DFT results

Within MS1, CaLa5Au6 in Immm is found to have a D(E) averaged from about 0.4 eV below to about 0.4 eV above EF of 0.720 states/eV per atom.
HfNi4Si2 in P42/mnm was studied in DFT-r2SCAN, where its lattice constant a equals 6.896 Å and its unit-cell parameter c equals 3.631 Å.
Within DFT-r2SCAN, a (010)-oriented K2Ni3S4 surface in Fddd (d_slab = 9.9 Å) is found to have a mean NN distance of 2.377 Å, a slab thickness between the outermost nuclei of 8.376 Å and a min. internuclear distance of 2.058 Å.
a (11-20)-oriented SrAs surface in P-6m2 (d_slab = 7.2 Å) was studied in PET-OMat-S (machine-learned potential), where its surface energy σ equals 0.66 J m⁻².
Within DFT-r2SCAN, V5Cu in Cmmm is found to have a lattice constant a of 4.277 Å, a b-axis lattice constant of 12.03 Å, a unit-cell parameter c of 3.023 Å, a density of 6.796 g cm⁻³, a mean NN distance of 2.494 Å and a min. internuclear distance of 2.477 Å.
A neutral copper antisite on the tin site (site 2 of 3) in Ni3Au2CuSn6 in P-3m1 (supercell of 36 atoms) was studied in r2SCAN+rVV10, where its D(E) averaged from about 0.4 eV below to about 0.4 eV above EF equals 0.430 states/eV per atom.
HgPo in P3121 was studied in DFT-PBEsol, where its lowest optical phonon frequency at Γ (imaginary shown as negative) equals 20.73 cm⁻¹.
MoW3O8F8 in Imm2 was studied in r2SCAN+rVV10 (remark: doubtful), where its me* equals 0.82 mₑ.
Within optB88-vdW, a (010)-oriented Ag2SiTe3 surface in P21/c (d_slab = 3.6 Å) is found to have an IP of 5.37 eV.
Within DFT-PBEsol, Sc3Mn2IrSnGe2 in Amm2 is found to have a net magnetization of 0.60 μB/atom.
Within DFT-r2SCAN, the (110) surface of W2Mo13 in P-1 (8.4 Å film) (remark: doubtful: a label or description may not fit the structure that was computed) is found to have a mean NN distance of 2.582 Å, a slab thickness between the outermost nuclei of 7.714 Å and a min. internuclear distance of 2.490 Å.
Within DFT-PBEsol, ScGaAl2N4 in Pm is found to have a me* of 0.28 mₑ.
Within DFT-r2SCAN, a (100) thin film of LaCoNiP2 (thickness ≈ 8 Å, Gd substituted for the outermost La) is found to have a theoretical E_gap of 0.00 eV.
A neutral Sr interstitial in SrInBi2 in P4/mmm (32-atom cell) was studied in DFT-PBEsol, where its D(E) averaged from about 0.4 eV below to about 0.4 eV above EF equals 0.454 states/eV per atom.
Within DFT (LDA), scandium at the calcium position in scheelite-type CaMoO4 in I41/a (1 out of 8) (remark: doubtful: it includes the strain energy of another functional's geometry) is found to have an energy of substitution of 0.08 eV.
Within DFT-PBEsol, La2Y3SbO8I2 in I4mm is found to have a me* of 0.61 mₑ.
a (11-20)-oriented InBiTe2 surface in R-3m (d_slab = 6.7 Å) was studied in DFT-PBEsol, where its surface energy σ equals 0.44 J m⁻².
Within optB88-vdW, Sr2AuCu3Sn4 in P-4m2 is found to have a D(E) averaged from about 0.4 eV below to about 0.4 eV above EF of 0.420 states/eV per atom.
InPS3Se in P1 was studied in DFT-HSE06, where its theoretical maximum gap around the Fermi energy equals 3.210 eV and its theoretical gap between the highest occupied and lowest unoccupied levels equals 3.210 eV.
Within HSE06+D3(BJ), bromine at the arsenic position in rhombohedral As2Te3 (1 out of 14) is found to have a theoretical maximum gap around the Fermi energy of 0.264 eV and a theoretical gap between the highest occupied and lowest unoccupied levels of 0.264 eV. Experiment gives undoped As2Te3 (C2/m) a band gap of 1.0 eV (298 K).
Within BLYP, Cl substituting for Se in BeZnSe2 in P-4m2 (1 in 16) (remark: doubtful: it includes the strain energy of another functional's geometry) is found to have an energy of substitution of 1.88 eV.
Phosphorus at the nitrogen position in Y9In3N2 in P-3m1 (1 out of 4) was studied in DFT-HSE06, where its D(E) averaged from about 0.4 eV below to about 0.4 eV above EF equals 0.629 states/eV per atom.
GeSiC3 in Cm was studied in vdW-DF3-opt2, where its D(E) averaged from about 0.4 eV below to about 0.4 eV above EF equals 0.136 states/eV per atom.
A neutral vacancy on the boron sublattice in Hf2BTe in R-3m (28-atom supercell, elemental reference states) was studied in SevenNet-0 (machine-learned potential), where its energy of formation equals 1.91 eV.